Simulation summary

Formula & Space group & Method & Result \\
\hline
Mg3ZnS2SeTe & Pm & PBEsol & mean electron effective mass 0.19 electron masses \\
Mn4Ru2Al3Ga3 & I4/mmm & r²SCAN & density of states within about 0.4 eV of the Fermi level 0.457 states/eV per atom; spin polarisation near the Fermi level -27.43 %; highest zone-centre vibration of the computed cell 342.0 cm⁻¹; largest spin moment on one atom 3.276 μB \\